DFT results

When TaRuZn (Cmcm) is calculated with r2SCAN, the absolute value of the nuclear quadrupole coupling constant of ruthenium is 15.7 MHz, the maximum ruthenium nuclear quadrupole resonance (NQR) frequency is 4.69 MHz, the EFG tensor eigenvalue V_zz for Zn is 9.58 ×10²¹ V/m², the Zn quadrupolar asymmetry parameter η_Q is 0.10, the absolute value of the nuclear quadrupole coupling constant of zinc is 28.3 MHz and the maximum zinc nuclear quadrupole resonance (NQR) frequency is 8.46 MHz. When ordered Fe7Ga0.5Al0.5 (Cmmm) is calculated with r2SCAN, the absolute value of the nuclear quadrupole coupling constant of aluminum is 4.31 MHz and the maximum aluminum nuclear quadrupole resonance (NQR) frequency is 1.26 MHz. When C10H9NO (P21) is calculated with r²SCAN+rVV10, the absolute value of the nuclear quadrupole coupling constant of nitrogen is 3.83 MHz and the maximum nitrogen nuclear quadrupole resonance (NQR) frequency is 2.92 MHz. When Pb3SI3Br (P2_1/m) is calculated with r²SCAN+rVV10, the absolute value of the nuclear quadrupole coupling constant of bromine is 71.9 MHz and the maximum bromine nuclear quadrupole resonance (NQR) frequency is 36.0 MHz. When Rb2CuTaSe4 (Fddd) is calculated with r²SCAN+rVV10, the absolute value of the nuclear quadrupole coupling constant of copper is 6.69 MHz, the maximum copper nuclear quadrupole resonance (NQR) frequency is 3.46 MHz, the EFG tensor eigenvalue V_zz for Ta is -9.02 ×10²¹ V/m², the Ta quadrupolar asymmetry parameter η_Q is 0.63, the absolute value of the nuclear quadrupole coupling constant of tantalum is 691 MHz and the maximum tantalum nuclear quadrupole resonance (NQR) frequency is 142 MHz. We ran r2SCAN on Na2NHSO3 (Pccn) and found that its absolute value of the nuclear quadrupole coupling constant of hydrogen is 0.263 MHz, its maximum hydrogen nuclear quadrupole resonance (NQR) frequency is 0.205 MHz, its EFG tensor eigenvalue V_zz for S is -3.28 ×10²¹ V/m², its S quadrupolar asymmetry parameter η_Q is 0.24, its absolute value of the nuclear quadrupole coupling constant of sulfur is 5.50 MHz and its maximum sulfur nuclear quadrupole resonance (NQR) frequency is 2.78 MHz. We ran r2SCAN on Re2SbO6 (C2/c) and found that its absolute value of the nuclear quadrupole coupling constant of antimony is 448 MHz and its maximum antimony nuclear quadrupole resonance (NQR) frequency is 133 MHz. When Ca2PdPtZn (Imm2) is calculated with r2SCAN, the absolute value of the nuclear quadrupole coupling constant of palladium is 236 MHz, the maximum palladium nuclear quadrupole resonance (NQR) frequency is 65.2 MHz, the EFG tensor eigenvalue V_zz for Zn is 8.94 ×10²¹ V/m², the Zn quadrupolar asymmetry parameter η_Q is 0.63, the absolute value of the nuclear quadrupole coupling constant of zinc is 26.4 MHz and the maximum zinc nuclear quadrupole resonance (NQR) frequency is 7.42 MHz.